Compound & System & Functional & Remark & Energy change of reaction, with the products still adsorbed [eV] & Reaction energy including product desorption [eV] & Byproduct desorption energy, E$_{des}$ [eV] \\
\hline
amorphous HfO2 with 6.7 OH per nm² & reaction C3H3N2* + H* → imidazole at a full inhibitor layer of imidazole (bound by imidazole + OH* → C3H3N2* + H2O; 3.3 per nm²), 1.19 nm² cell & ωB97M-V//r2SCAN+rVV10 & r2SCAN+rVV10 missed its lab check on layers' densities and losses; one patch of a glass that a learned potential made; other bonds change too & -0.13 & 2.01 & 2.14 \\